substitutional Cl at the O site in amorphous InGaZnO4 quenched at 270 K/ps, at an O site originally bonded to Ga at 1.84 Å, Zn at 2.05 Å, In at 2.14 Å, Zn at 2.18 Å by HSE06 hybrid DFT (remark: a learned potential made the glass; not checked against measurements; one site in one model; one of its charges may have a lower form; includes a lasting rearrangement of the glass) -> transition level below conduction band (+1/-1) -0.68 eV
an interstitial O2 molecule in amorphous In-Ga-Zn oxide (In:Ga:Zn = 1:1:2), at a site beside a void where it rests at charge 0 as a triplet O2 molecule, with O bonded to Zn at 2.38 Å, Zn at 2.41 Å, and O bonded to no metal by HISS (remark: a learned potential made the glass; not checked against measurements, and a related check on crystals missed; one site in one model) -> transition level below conduction band (0/-2) 1.14 eV, transition level below conduction band (0/-1) 1.14 eV, transition level below conduction band (-1/-2) 1.14 eV
H_int in a-InGaSnZnO, In:Ga:Sn:Zn = 2:1:1:2, mean over sites by HISS (remark: a learned potential made the glass; not checked against measurements) -> transition level below conduction band (+1/-1, counting only the hydride at -1) -0.69 eV
molybdenite (MoS2) (No. 194), zinc at the molybdenum position (ZnMo) by HSE06 hybrid DFT -> transition level below conduction band (-1/-2) 0.31 eV
interstitial oxygen in amorphous indium gallium zinc oxide (In:Ga:Zn = 2:1:2), at a site where it rests at charge 0 as a peroxide ion, with O bonded to Ga at 1.93 Å, In at 2.32 Å, In at 2.50 Å, and O bonded to Ga at 1.99 Å, Zn at 2.05 Å by HISS (remark: a learned potential made the glass; not checked against measurements, and a related check on crystals missed; a single hole may be bound too weakly; one site in one model; includes a lasting rearrangement of the glass) -> transition level below conduction band (0/-1) 0.46 eV
amorphous gallium zinc oxide (1:1 Ga:Zn) with one O replaced by N, at an O site originally bonded to Ga at 1.85 Å, Ga at 1.89 Å, Zn at 1.97 Å by r2SCAN meta-GGA (remark: a learned potential made the glass; not checked against measurements, and a related check on crystals missed; a single hole may be bound too weakly; one site in one model) -> transition level below conduction band (+1/0) 1.57 eV, transition level above valence band (+1/0) 0.03 eV
interstitial hydrogen in amorphous indium tin zinc oxide (In:Sn:Zn = 3:1:2), mean over sites by HSE06 hybrid DFT (remark: a learned potential made the glass; not checked against measurements; the RPA puts such levels lower in energy; some of its traps are shallow in r2SCAN, and may ionise in a larger cell) -> transition level below conduction band (+1/-1) -0.93 eV, transition level below conduction band (+1/-1, after any downhill hop at each charge) -0.94 eV
fluorine-on-oxygen substitutional defect in amorphous indium-gallium-zinc oxide (In:Ga:Zn molar ratio of 3:2:1), at an O site originally bonded to Ga at 1.87 Å, Zn at 2.04 Å, Zn at 2.09 Å, In at 2.10 Å by r2SCAN meta-GGA (remark: a learned potential made the glass; not checked against measurements; one site in one model; one of its charges may have a lower form; in a larger cell the conduction band may take its electrons; includes a lasting rearrangement of the glass) -> transition level below conduction band (+1/-1) -1.28 eV
wurtzite BeO (P63mc), Ta on Be's site by r²SCAN with HSE06 band edges (remark: spin-orbit coupling matters here, and is left out; less sure for a partly filled d or f shell; a charge may not be stable; an unsure finite-size correction; the host's gap may be too narrow) -> transition level below conduction band (-3/-4) 0.17 eV
O vacancy holding one H in amorphous In-Sn oxide (In:Sn = 9:1), mean over sites by HSE06 hybrid DFT (remark: a learned potential made the glass; not checked against measurements; the RPA puts such levels lower in energy; some of its traps are shallow in r2SCAN, and may ionise in a larger cell; leaves out sites that trap nothing; at some sites another trap is over 1 eV lower) -> transition level below conduction band (+1/-1) -1.61 eV, transition level below conduction band (+1/-1, after any downhill hop at each charge) -1.64 eV
N on O's site in amorphous In-Zn oxide (In:Zn = 5:1), mean over sites by HSE06 hybrid DFT (remark: a learned potential made the glass; not checked against measurements, and a related check on crystals missed; the RPA puts such levels lower in energy) -> transition level below conduction band (+1/-1) 0.13 eV
interstitial hydrogen in amorphous indium tungsten zinc oxide (In:W:Zn = 3:1:2), 155-atom sample no. 1 by HSE06 (relaxed in HSE06) (remark: a learned potential made the glass; not checked against measurements; the RPA puts such levels lower in energy) -> transition level below conduction band (+1/-1, between each charge's most stable site, counting only the hydride at -1) -0.31 eV, transition level below conduction band (+1/-1, between each charge's most stable site) 0.00 eV